Computed values

hexagonal CdK2 [P6/mmm] by DFT-LDA => volume per atom 38 A^3/atom
cubic CoRh7 [Fm-3m] by HSE06 hybrid DFT (remark: not the ground state) => volume per atom 13 A^3/atom
trigonal CdPbSe2 [P3m1] by HSE06 hybrid DFT => volume per atom 34 A^3/atom
NbIrCo2 [Amm2], +2% uniaxial strain along [010] by DFT (PBEsol) => volume per atom 13 A^3/atom